When the rock-salt HfN (001) surface (Fm-3m) (11.3 Å film) is calculated with DFT (r2SCAN), the density of states N(E) averaged over approximately EF ± 0.2 eV is 0.306 states/eV per atom.
When a neutral vacant scandium site (VSc) (site 1 of 2) in Y3Sc2InN6 (Pm) (24-atom cell) is calculated with DFT (PBEsol) (remark: doubtful: the moment doesn't fit the electron count, so bands are partly filled on this k-mesh), the M_tot per cell is 1.931 Bohr magnetons and the largest single-site spin moment (m_max) is 0.246 Bohr magnetons.
When As substituting for S (site 3 of 4) in Zn3Al2S6 (R3) (1 in 18) is calculated with WC, the M_tot per cell is 1 Bohr magnetons and the largest single-site spin moment (m_max) is 0.276 Bohr magnetons.
We ran DFT (PBE) on the vacancy-ordered double perovskite Cs2MoCl6 (111) surface (12.2 Å film) and found that its surface energy per unit area is 0.06 J/m^2.
When the (0001) surface of NaMo3S3 (P63/m) (8.9 Å film) is calculated with DFT (LDA) (remark: doubtful: the gap is so narrow that the bands may be crossed or inverted), the theoretical lowest direct bandgap is 0.132 eV.
We ran DFT (r2SCAN) on CsCd4As3 (R-3m) and found that its a-axis length is 4.516 Å and its unit cell dimension c is 38.50 Å.
We ran DFT (PBEsol) on the zinc-blende GaN (110) surface (F-43m) (11.3 Å film) and found that its mean nearest-neighbour (NN) spacing is 1.912 Å, its height difference between the highest and lowest nuclei in the film is 9.608 Å and its closest atom–atom distance is 1.844 Å.
We ran HSE06@PBE on the YAl3N4 (010) surface (Cm) (4.9 Å film) and found that its theoretical lowest direct bandgap is 2.645 eV.
We ran PBE+D3(BJ) on TiVP2S6 (C2) (remark: doubtful) and found that its cell volume per atom is 18.2 Å³/atom.
We ran PBE+D3(BJ) on Sn4S6TeSe (R3m) and found that its cell volume per atom is 24.7 Å³/atom.
We ran DFT (PBEsol) on ScInAl2O6 (R3) (remark: doubtful: it includes the strain energy of another functional's geometry) and found that its E_form is -2.82 eV atom⁻¹.
We ran DFT (PBEsol) on a neutral O vacancy (site 7 of 7) in CaFeP2O7 (P-1) (44-atom cell) and found that its M_tot per cell is 16 Bohr magnetons and its largest single-site spin moment (m_max) is 3.401 Bohr magnetons.
When the ordered In0.5Ga0.5P (11-20) surface (P3m1) (4.0 Å film) is calculated with PET-OMat-S (machine-learned potential), the surface energy per unit area is 0.45 J/m^2.
When the Ga3P2As (100) surface (Imm2) (5.8 Å film) is calculated with DFT (PBEsol), the surface energy per unit area is 0.86 J/m^2.
When CaMg7O2F12 (Pm) is calculated with DFT (LDA) (remark: doubtful: the cell isn't fully relaxed), the average electron effective mass is 0.47 m_0.
We ran DFT (PBEsol) on the Fe2CoNi (110) surface (Pmmm) (4.0 Å film) (remark: doubtful) and found that its density of states N(E) averaged over approximately EF ± 0.2 eV is 1.015 states/eV per atom and its electron spin polarization in an energy window around EF is -58.90 %.